{"compound": "orthorhombic MoS6W", "space_group": "No. 38", "system": "biaxially strained by +4.5% in the (001) plane", "method": "rVV10", "longest center-to-vertex distance in the W coordination polyhedron [Å]": 2.468, "lattice strain Δd/d0 of the (001) planes [%]": -9.415}
{"compound": "orthorhombic I2MoP2W", "space_group": "No. 26", "system": "P = 1 GPa", "method": "r2SCAN+D3(BJ)", "longest center-to-vertex distance in the W coordination polyhedron [Å]": 2.993, "(V − V0)/V0 [%]": -2.446}
{"compound": "monoclinic Si6TiWZr", "space_group": "No. 3", "system": "biaxially strained by +1.5% in the (001) plane", "method": "r2SCAN meta-GGA", "longest center-to-vertex distance in the W coordination polyhedron [Å]": 2.824, "lattice strain Δd/d0 of the (001) planes [%]": -0.582}
{"compound": "orthorhombic MoO9W2", "space_group": "No. 65", "method": "DFT (PBEsol)", "longest center-to-vertex distance in the W coordination polyhedron [Å]": 1.907}
{"compound": "orthorhombic O5TiW", "space_group": "No. 38", "system": "biaxially strained by -1.2% in the (010) plane", "method": "DFT (PBE)", "longest center-to-vertex distance in the W coordination polyhedron [Å]": 2.005, "lattice strain Δd/d0 of the (010) planes [%]": 0.640}
{"compound": "orthorhombic MoO6W", "space_group": "No. 25", "system": "biaxially strained by -3% in the (001) plane", "method": "DFT (PBEsol)", "longest center-to-vertex distance in the W coordination polyhedron [Å]": 1.868, "lattice strain Δd/d0 of the (001) planes [%]": 3.821}
{"compound": "TaW6", "space_group": "C2/m", "system": "-2.4% biaxial strain in the (001) plane", "method": "r2SCAN meta-GGA", "longest center-to-vertex distance in the W coordination polyhedron [Å]": 2.780, "lattice strain Δd/d0 of the (001) planes [%]": 2.009}
{"compound": "orthorhombic O5Se4W3", "space_group": "No. 38", "system": "P = 2 GPa", "method": "rev-vdW-DF2", "longest center-to-vertex distance in the W coordination polyhedron [Å]": 1.938, "(V − V0)/V0 [%]": -5.527}
{"compound": "orthorhombic Mo2Se8TaW", "space_group": "No. 25", "method": "PBE+D3(BJ)", "longest center-to-vertex distance in the W coordination polyhedron [Å]": 2.541}
{"compound": "monoclinic Mo2S7SeW2", "space_group": "No. 8", "system": "biaxially strained by +3% in the (100) plane", "method": "PBE+D3(BJ)", "longest center-to-vertex distance in the W coordination polyhedron [Å]": 2.548, "lattice strain Δd/d0 of the (100) planes [%]": -0.985}
{"compound": "orthorhombic CoNiPtW", "space_group": "No. 47", "system": "biaxially strained by -0.8% in the (001) plane", "method": "DFT (PBEsol)", "longest center-to-vertex distance in the W coordination polyhedron [Å]": 2.682, "lattice strain Δd/d0 of the (001) planes [%]": 0.838}
{"compound": "TiW", "space_group": "Cmmm", "system": "+1.6% biaxial strain in the (010) plane", "method": "DFT (PBE)", "longest center-to-vertex distance in the W coordination polyhedron [Å]": 2.792, "lattice strain Δd/d0 of the (010) planes [%]": -1.397}